Computed values

W5CrN6 in P3m1, neutral missing tungsten atom (VW) (site 5 of 5), 48-atom cell, chemical potentials of the pure elements / r²SCAN / E_f: 1.66 eV
In2GaTe3 in I4/mmm / SCAN+rVV10 (remark: doubtful: it includes the strain energy of another functional's geometry) / enthalpy of formation: -0.25 eV atom⁻¹
Pb3SSe2 in C2/c, neutral selenium self-interstitial (Se_i), 36-atom cell, chemical potentials of the pure elements / SOGGA (remark: doubtful: it includes the strain energy of another functional's geometry) / E_f: 1.06 eV
Nb2CN in Cmc21, sulfur-on-nitrogen substitution (SN), 1 in every 8 substituted / r2SCAN+SOC (remark: doubtful: it includes the strain energy of another functional's geometry) / ΔE_sub: 0.88 eV
MgBe2Se3 in Cc / MACE-MPA-0 (machine-learned potential) / K_0: 63 GPa
CaIn2Ir4Sn4 in I-42m, (001) slab, 14.5 Å thick / r²SCAN / calculated band gap: 0.00 eV
4H-germanium, (10-11) slab, 7.6 Å film with H-terminated surfaces / r²SCAN / calculated band gap: 1.36 eV
MgAgZn2Se4 in I-42m, Au substituting for Zn, 1 in 8 / PBEsol / electronic DOS in a window of about ±0.4 eV centered on the Fermi energy: 0.503 states/eV per atom
SrIrBN in P4/nmm / HSE06 / calculated band gap: 0.00 eV
Ca2Pt3CuAs4 in C222, silicon-on-arsenic substitution (SiAs) (site 2 of 3), 1 in every 12 substituted / r²SCAN / electronic DOS in a window of about ±0.4 eV centered on the Fermi energy: 0.337 states/eV per atom
SrCd2 in Imma / MACE-MPA-0 (machine-learned potential) / enthalpy of formation: -0.35 eV atom⁻¹
Sr2AsCl in R-3m / HISS / calculated band gap: 2.27 eV
Cr2Co3Ir3 in Fmmm / r2SCAN+rVV10 (remark: doubtful) / calculated band gap: 0.00 eV
BaAgAuS2 in C2/m, neutral Ag vacancy, 30-atom cell, from the pure elements / PBEsol / E_f: 0.51 eV
VCu2 in P6/mmm / MACE-MPA-0 (machine-learned potential) (remark: without LO-TO splitting) / highest-frequency Γ mode without LO–TO splitting: 249 cm⁻¹
ThRuSi3 in I4mm, (100) surface, 8.4 Å film / r²SCAN / surface energy σ: 1.52 J m-2
CaBi2S4, atomically thin sheet / PBEsol / E_vac − E_CBM: 4.92 eV
CsRbTl2I4 in P2/m, neutral Tl vacancy (site 2 of 2), 32-atom cell, from the pure elements / HSE06 (remark: doubtful: it includes the strain energy of another functional's geometry) / E_f: 2.57 eV
Ba2CrNbO6 in Fm-3m, cobalt-on-chromium substitution (CoCr), 1 in every 4 substituted / r²SCAN (remark: not the ground state; doubtful: the moment doesn't fit the electron count, so bands are partly filled on this k-mesh) / net spin magnetic moment per cell: 12.72 μ_B / max. atomic spin moment m_s: 3.017 μ_B
Ba2VS4 in P21/m / r²SCAN / a-axis length: 6.852 Å / unit-cell parameter b: 6.689 Å / c-axis length: 8.976 Å
CuCdAlS3 in Cm, (010) surface, 5.7 Å film / HSE06 / mean NN distance: 2.264 Å / slab thickness between the outermost nuclei: 4.305 Å / smallest interatomic separation: 2.156 Å
1T-TiSe2 in P-3m1, Lu substituting for Ti, 25% Lu / r2SCAN+D3(BJ) / a-axis length: 3.647 Å / c-axis length: 5.961 Å / ⟨d_NN⟩ (dopant site, 6-fold coordination): 2.706 Å / change in average atomic volume: 5.046 %
Zr4PtGa in I422 / rev-vdW-DF2 (remark: doubtful: it includes the strain energy of another functional's geometry) / enthalpy of formation: -0.62 eV atom⁻¹
pyrochlore Y2V2O7 / optB88-vdW / electronic DOS in a window of about ±0.4 eV centered on the Fermi energy: 0.476 states/eV per atom / near-E_F spin polarization: 98.79 % / max. atomic spin moment m_s: 1.005 μ_B
calcium nitride in C2/m, (100) slab, 4.9 Å thick / GW (G₀W₀@r2SCAN) / calculated band gap: 1.01 eV [lab value: bulk Ca3N2 (α, anti-bixbyite, Ia-3): band gap 1.55 eV]
SrMg2Pd in Cmcm, lanthanum-on-strontium substitution (LaSr), 1 in every 8 substituted / r2SCAN+SOC (remark: doubtful: it includes the strain energy of another functional's geometry) / ΔE_sub: -0.25 eV
BaMgAuAg in R3m, (11-20) slab, 4.7 Å thick / PET-MAD-S 1.6 (machine-learned potential) / surface energy σ: 0.67 J m-2
Ga4AlIn5P4Sb6 in Cm / r²SCAN (remark: doubtful: the gap is so narrow that the bands may be inverted) / electron effective mass m*: 0.05 m₀
bismuth orthoborate in P21/c, (001) slab, 7.9 Å thick / LDA / calculated direct gap E_g,dir: 3.521 eV
Ti2Ni2GeSi in Pmc21, (010) slab, 14.0 Å thick / r²SCAN / WF: 3.92 eV
ZnN2H4Te in P21, neutral missing hydrogen atom (VH) (site 4 of 4), 32-atom host supercell / r2SCAN+rVV10 (remark: doubtful: differences from other cells or methods may come from unequal k-meshes, smearings or other settings) / max. atomic spin moment m_s: 0.267 μ_B
RhAl3S6 in R-3, (11-20) slab, 9.0 Å thick / rev-vdW-DF2 / E_vac − E_CBM: 5.69 eV